DFT results

| Formula | Case | Theory | Remark | Average formation energy per adsorbate at a coverage of 1.0 nm⁻², relative to gas-phase H2 [eV] | Average formation energy per adsorbate at a coverage of 3.9 nm⁻², relative to gas-phase H2 [eV] | Average formation energy per adsorbate at a coverage of 9.7 nm⁻², relative to gas-phase H2 [eV] | Average formation energy per adsorbate at a coverage of 11.7 nm⁻², relative to gas-phase H2 [eV] | Average formation energy per adsorbate at a coverage of 13.6 nm⁻², relative to gas-phase H2 [eV] | Average formation energy per adsorbate at a coverage of 15.6 nm⁻², relative to gas-phase H2 [eV] |
|---|---|---|---|---|---|---|---|---|---|
| Hf/N-terminated HfN(100) with an adlayer of H atoms | 1.03 nm² cell | rev-vdW-DF2 | not checked against measurements; the program warned about an electronic state | -0.36 | -0.27 | -0.24 | -0.24 | -0.24 | -0.24 |